DFT results

N bound to the C vacancy in Al1 C1 Ta2 (P63/mmc, #194) (N in 6-fold Ta coordination) was studied in PBEsol on rescaled r2SCAN geometries (remark: not checked against measurements), where its binding energy of interstitial nitrogen to the vacancy excluding ZPE (positive for attraction) equals 1.34 eV and its zero-point-corrected vacancy binding energy E_bind of interstitial N (ZPE from r2SCAN, positive when binding is favorable) equals 1.35 eV.